Computed values

ZnPb2S2Te (space group I4mm, #107) by PET-OMAD-S (machine-learned potential) → E_f -0.28 eV per atom
LaCa3Si8 (space group P-4m2, #115) by revTPSS (remark: doubtful: it includes the strain energy of another functional's geometry) → E_f -0.51 eV per atom
AlIn2P2As (space group Cm, #8) by PBEsol → E_f -0.30 eV per atom
ZnSc2PbO6 (space group P-6m2) by SevenNet-l3i5 (machine-learned potential) → E_f -2.12 eV per atom
Cu2MnHfS4 (space group I-42m) by MACE-MPA-0 (machine-learned potential) (remark: not the ground state) → E_f -0.77 eV per atom
ordered In0.5Ga0.5P0.75Sb0.25 (space group Pm, #6) by PBE+D3(BJ) (remark: doubtful: it includes the strain energy of another functional's geometry) → E_f -0.17 eV per atom
Ga7P4As3 (space group R3, #146) by revPBE (remark: doubtful: it includes the strain energy of another functional's geometry) → E_f -0.37 eV per atom
Li3MnO3 (space group P42/mnm) by PBE+U → E_f -2.13 eV per atom